Computed values

crystal & symmetry & case & theory & remark & result \\
\hline
CaTl$_{3}$ & Pm$\bar{3}$m & neutral B at an interstitial site (B$_{i}$), 32 atoms/cell & PBEsol & - & electronic DOS in a window of about ±0.4 eV centered on the Fermi energy 0.533 states/eV per atom \\
6R-tantalum(IV) sulfide & - & Pt incorporated on the Ta sublattice (Pt$_{Ta}$) (site 1 of 2), 1 out of 8 & rVV10 & - & electronic DOS in a window of about ±0.4 eV centered on the Fermi energy 0.561 states/eV per atom \\
YSc$_{6}$Se$_{8}$ & I4/mmm & Cl incorporated on the Se sublattice (Cl$_{Se}$) (6-fold site), 1 out of 16 & MS1 & doubtful: the cell isn't fully relaxed & electronic DOS in a window of about ±0.4 eV centered on the Fermi energy 0.403 states/eV per atom \\
ScRh3Si7 & R-3c & - & PBEsol & - & electronic DOS in a window of about ±0.4 eV centered on the Fermi energy 0.220 states/eV per atom \\
Ta$_{8}$Cr & I4/mmm & - & HSE06 & - & electronic DOS in a window of about ±0.4 eV centered on the Fermi energy 1.012 states/eV per atom \\
YRh$_{2}$Sn & P4/mmm & neutral Rh-on-Y antisite (Rh$_{Y}$), 32 atoms/cell & HSE06 & - & electronic DOS in a window of about ±0.4 eV centered on the Fermi energy 0.375 states/eV per atom \\
RuI3 & P63/mcm & Fe substituting for Ru, 1 in 6 & LDA & - & electronic DOS in a window of about ±0.4 eV centered on the Fermi energy 0.988 states/eV per atom; spin polarization around the Fermi energy -0.45 %; cell spin magnetic moment 2.721 μ_B; maximum atom-resolved spin moment 3.250 μ_B \\
Fe$_{2}$Al$_{3}$Si & Fd$\bar{3}$m & Pt incorporated on the Fe sublattice (Pt$_{Fe}$), 1 out of 8 & r²SCAN & doubtful: the cells may be in different spin or electronic states, so their differences needn't come from the stated change & electronic DOS in a window of about ±0.4 eV centered on the Fermi energy 0.453 states/eV per atom; cell spin magnetic moment 3.709 μ_B \\
Mg$_{5}$Si$_{3}$ & I4/mcm & Pb incorporated on the Si sublattice (Pb$_{Si}$) (5-fold site), 8.33% Pb doping & HSE06 & - & electronic DOS in a window of about ±0.4 eV centered on the Fermi energy 0.263 states/eV per atom \\
SrSc2In3 & P4/mmm & Cd substituting for In (14-fold site), 1 in 12 & r2SCAN+SOC & - & electronic DOS in a window of about ±0.4 eV centered on the Fermi energy 0.637 states/eV per atom \\
fcc copper & - & - & LDA & - & electronic DOS in a window of about ±0.4 eV centered on the Fermi energy 0.295 states/eV per atom \\
Hf$_{3}$Ge & P1 & neutral Hf monovacancy (V$_{Hf}$) (next to 4 Ge), 32 atoms/cell & HSE03 & - & electronic DOS in a window of about ±0.4 eV centered on the Fermi energy 0.731 states/eV per atom \\
Ti$_{3}$AlC & C2/m & Sb incorporated on the Ti sublattice (Sb$_{Ti}$), 1 out of 21 & SG4 & - & electronic DOS in a window of about ±0.4 eV centered on the Fermi energy 0.725 states/eV per atom \\
ZrV4Mo & F-43m & neutral Mo vacancy, 24-atom cell & HSE06 & - & electronic DOS in a window of about ±0.4 eV centered on the Fermi energy 0.823 states/eV per atom \\
Ba$_{3}$LaTi$_{4}$O$_{12}$ & P4/mmm & Hf incorporated on the Ba sublattice (Hf$_{Ba}$) (site 2 of 3), 1 out of 6 & HSE06 & - & electronic DOS in a window of about ±0.4 eV centered on the Fermi energy 0.271 states/eV per atom \\
C15 TiCo2 & Fd-3m & Re substituting for Ti, 25% Re & r²SCAN & - & electronic DOS in a window of about ±0.4 eV centered on the Fermi energy 0.989 states/eV per atom; spin polarization around the Fermi energy -41.18 %; cell spin magnetic moment 10.92 μ_B; maximum atom-resolved spin moment 1.700 μ_B \\